Calculated properties

At the DFT (r2SCAN) level, SnZn16Sc2 (space group R3m, rhombohedral) (remark: metallic, and in good metals electrons carry most of the heat) shows a bulk over shear modulus of 1.67, a longitudinal sound speed of 4.86 km/s, a transverse sound speed of 2.81 km/s, a mean sound speed of 3.11 km/s, a Debye temperature of 372 K and a minimum lattice thermal conductivity of 0.94 W/(m K). According to DFT (r2SCAN), Cu4Pd3Ni2 (space group C2/m, monoclinic) has a volume of 12.5 Å³/atom. According to DFT (r2SCAN), Be2LiNa3H8 (space group P-3m1, trigonal) has an electron density of states mass of 1.3 m_e, an effective density of conduction states at 300 K of 3.6e+19 per cm³, a distance to the next conduction band of 0.69 eV, a hole mass of 2.1 m_e, a hole density of states mass of 5.1 m_e and an effective density of valence states at 300 K of 2.9e+20 per cm³. According to DFT (r2SCAN), CuNb4C2S (space group P-6m2, hexagonal) has an electrons per atom (filled shells, S 3p) of 4.5 and a band centre from the Fermi level (filled shells, S 3p) of -5.99 eV. According to DFT (r2SCAN), LiKSb2S4 (space group Cmcm, orthorhombic) has a nearest neighbours (Li–S) of 2.33 Å, a nearest neighbours (Sb–S) of 2.73 Å and a nearest neighbours (K–S) of 3.14 Å. At the DFT (r2SCAN) level, PbAu4P10 (space group R3m, rhombohedral) shows an electron density of states mass of 0.24 m_e, an effective density of conduction states at 300 K of 3e+18 per cm³, a distance to the next conduction band of 1.10 eV, a hole mass of 0.35 m_e, a hole density of states mass of 0.32 m_e and an effective density of valence states at 300 K of 4.6e+18 per cm³. At the DFT (r2SCAN) level, half-Heusler CuMgSb (space group F-43m, cubic) shows a mean Bader charge (Mg) of 1.62 e, a mean Bader charge (Cu) of -0.66 e and a mean Bader charge (Sb) of -0.96 e. At the DFT (r2SCAN) level, CuIr3Ti4 (space group Fmmm, orthorhombic) shows an electrons per atom (filled shells, Ti 3d) of 2.9, a band centre from the Fermi level (filled shells, Ti 3d) of -2.71 eV, an electrons per atom (filled shells, Ir 5d) of 8.0, a band centre from the Fermi level (filled shells, Ir 5d) of -3.83 eV, an electrons per atom (filled shells, Cu 3d) of 9.7 and a band centre from the Fermi level (filled shells, Cu 3d) of -3.50 eV. According to DFT (r2SCAN), CaMnRhP2 (space group I-4m2) has a net moment of 0.00 μB/atom. According to DFT (r2SCAN), Ac2CaB10O19 (space group C2, monoclinic) has a field gradient Vzz (Ca) of -2.65 ×10²¹ V/m², a field gradient's asymmetry (Ca) of 0.66, a quadrupole coupling size (Ca) of 2.61 MHz, a highest NQR line (Ca) of 0.534 MHz, a field gradient Vzz (Ac) of -20.4 ×10²¹ V/m² and a field gradient's asymmetry (Ac) of 0.49. At the DFT (r2SCAN) level, Ru2CuBa3O9 (space group P21/m, monoclinic) shows a largest spin moment within a sphere of 1.37 μB and a best other order less best altermagnet of -1.5 meV per magnetic atom. At the DFT (r2SCAN) level, RhPtAgO4 (space group Imma, orthorhombic) shows a bulk modulus of 167 GPa. At the r2SCAN+U level, Pt2PdCoO6 (space group Cmmm, orthorhombic) shows a bulk modulus of 217 GPa. At the DFT (r2SCAN) level, FeTa5 (space group P4/mmm, tetragonal) shows an elastic constant (C11) of 285 GPa, an elastic constant (C12) of 157 GPa, an elastic constant (C13) of 160 GPa, an elastic constant (C33) of 277 GPa, an elastic constant (C44) of 76.1 GPa and an elastic constant (C66) of 68.6 GPa. According to DFT (r2SCAN), Fe2Mg2Sc5 (space group Cmce, orthorhombic) has a states at the Fermi level of 0.70 per eV per atom. According to DFT (r2SCAN), Zn2Mg6Sr (space group P4/mmm, tetragonal) has an energy of formation of -0.11 eV/atom. According to DFT (r2SCAN), ScSi2 (space group C2/m, monoclinic) has a shear modulus of 58.2 GPa, a Young's modulus of 145 GPa, a Poisson ratio of 0.25, a density of 3.21 g/cm³, a hydrostatic bulk modulus of 92.4 GPa and a universal anisotropy index of 0.70. At the DFT (r2SCAN) level, NbMgSc2 (space group Cmmm, orthorhombic) shows a colour CIELAB (L*) of 80, a colour CIELAB (a*) of 1, a colour CIELAB (b*) of 4 and a colour CIELAB (C*) of 4. According to r2SCAN+rVV10, C11H11N3O6S (space group Cc, monoclinic) has an electrons per atom (filled shells, C 2p) of 2.7, a band centre from the valence band top (filled shells, C 2p) of -5.08 eV, an electrons per atom (filled shells, H 1s) of 0.6, a band centre from the valence band top (filled shells, H 1s) of -6.61 eV, an electrons per atom (filled shells, O 2p) of 4.7 and a band centre from the valence band top (filled shells, O 2p) of -3.73 eV. At the DFT (r2SCAN) level, Ga9Ru5Y2 (space group I4/mmm, tetragonal) shows a volume of 15.7 Å³/atom. At the DFT (r2SCAN) level, Pd6FeV (space group P4/mmm, tetragonal) shows a permittivity at 633 nm (ε1) of -9.4 and a permittivity at 633 nm (ε2) of 30. According to DFT (r2SCAN), GaMn5Se8 (space group F-43m, cubic) has a field gradient Vzz (Ga) of 0.00 ×10²¹ V/m². According to r2SCAN+SOC, RbAuH (space group Cmmm) has a r2SCAN gap with the coupling of 0.57 eV. According to r2SCAN shifted to the HSE06 gap, IrAsP (space group P21/c) has a calculated onset above band gap of 0.90 eV, an onset of direct absorption at 10 per μm of 1.98 eV, a direct absorption at 589 nm of 15 per μm and an efficiency of an ideal solar cell 0.5 μm thick by direct absorption of 10.7 %. At the r2SCAN+SOC level, LaBaKF6 (space group P-6, hexagonal) shows a valence spin splitting of 0.00 meV and a conduction spin splitting of 0.00 meV. According to DFT (r2SCAN), Ta2NbMo (space group P4/mmm) has a unscreened plasma energy of free electrons of 7.91 eV, a least unscreened plasma energy over polarisations of 7.65 eV, a lowest plasmon of 11.41 eV, a plasmonic quality −ε1/ε2 at 633 nm of 0.16, a sunlight absorbed by an opaque piece of 34 % and a daylight through a 10 nm film of 25 %. At the DFT (r2SCAN) level, InW4Se8 (space group F-43m) shows an electrons per atom (filled shells, In 5s) of 1.0, a band centre from the valence band top (filled shells, In 5s) of -7.10 eV, an electrons per atom (filled shells, In 5p) of 1.6, an electrons per atom (filled shells, W 5d) of 5.0, a band centre from the valence band top (filled shells, W 5d) of -2.69 eV and an electrons per atom (filled shells, Se 4p) of 4.4. At the DFT (r2SCAN) level, Al6Ag3Co (space group P3m1, trigonal) shows a shear modulus of 58.8 GPa, a Young's modulus of 150 GPa, a Poisson ratio of 0.28, a density of 5.52 g/cm³, a hydrostatic bulk modulus of 111 GPa and a universal anisotropy index of 0.37. According to DFT (r2SCAN), VSbS2 (space group C2/c) has a sizes of spin moments (with spin-orbit coupling, V) of 1.58 μB. According to DFT (r2SCAN), In2RuSc (space group Cmcm, orthorhombic) has a nearest neighbours (Sc–Ru) of 2.67 Å and a nearest neighbours (Ru–In) of 2.76 Å. According to DFT (r2SCAN), TaPt6In (space group P4/mmm) has a bulk modulus of 242 GPa. According to DFT (r2SCAN), SnIn2Mg5 (space group I4/mmm, tetragonal) has a states at the Fermi level per eV per atom of its element (In 5s) of 0.11, a states at the Fermi level per eV per atom of its element (In 5p) of 0.45, a states at the Fermi level per eV per atom of its element (Sn 5s) of 0.055 and a states at the Fermi level per eV per atom of its element (Sn 5p) of 0.31.